orthorhombic CdZnS2 [Pmc2_1], (010) face, thickness t = 6.9 Å
functional: BEEF-vdW
remark: doubtful: it includes the strain energy of another functional's geometry
E_surf: 0.42 J m-2

monoclinic CaZnP [C2/m], (110) face, thickness t = 11.2 Å
functional: PBEsol+U
remark: doubtful: it includes the strain energy of another functional's geometry
E_surf: 1.13 J m-2

Ti3SiC [Cmcm]
functional: HSE06
density of electronic states g(E) within roughly 0.4 eV on either side of the Fermi level: 0.442 states/eV per atom

rhombohedral Mg5Zn [R32], (10-10) face, thickness t = 7.7 Å
functional: r²SCAN
E_surf: 0.76 J m-2

monoclinic LaCu3P2 [C2/m], (100) face, thickness t = 19.8 Å
functional: SOGGA
work function Φ: 3.53 eV

NiGe4 [P4/nbm], (101) surface, 3.8 Å film
functional: N12
remark: doubtful: it includes the strain energy of another functional's geometry
E_surf: 0.75 J m-2

La3Pd6Zn2Al [P-3m1], (10-10) surface, 14.7 Å film
functional: r²SCAN
work function Φ: 3.89 eV

orthorhombic InAlN2 [Pna2_1], (010) face, thickness t = 13.3 Å
functional: HSEsol
electron affinity: 3.79 eV